{"compound": "LiZrRhSn", "space_group": "F-43m", "method": "an optimally tuned hybrid (PBE-based)", "tuned share of exact exchange at short range [%]": 12.5, "spread of the Wannier function that it's tuned on [Å²]": 5.87}
{"compound": "Cs5SnP3", "space_group": "Pnma", "method": "DFT (r2SCAN)", "bulk modulus [GPa]": 13}
{"compound": "CoSnTa2O8", "space_group": "Immm", "method": "r²SCAN+U", "energy of formation [eV per atom]": -2.6}
{"compound": "Ca5MnCl12", "space_group": "C2/m", "method": "r²SCAN+U+rVV10", "remark": "without scattering by spins", "lattice thermal conductivity along a at 300 K by the Boltzmann equation in r2SCAN+U [W/(m K)]": 3.51, "lattice thermal conductivity along b at 300 K by the Boltzmann equation in r2SCAN+U [W/(m K)]": 3.48, "lattice thermal conductivity along c at 300 K by the Boltzmann equation in r2SCAN+U [W/(m K)]": 0.72, "mean lattice thermal conductivity with one isotope of each element at 300 K by the Boltzmann equation in r2SCAN+U [W/(m K)]": 2.55, "lattice thermal conductivity in its best direction at 300 K by the Boltzmann equation in r2SCAN+U [W/(m K)]": 3.51}